Simulation summary

- threefold vacancy beside Sn in polar HfO2 at Δμ(O) = −3 eV: VASP (PBEsol, Makov-Payne) trap depth of the first electron 2.67 eV, optical trap depth of the first electron 3.86 eV, BE 0.162 eV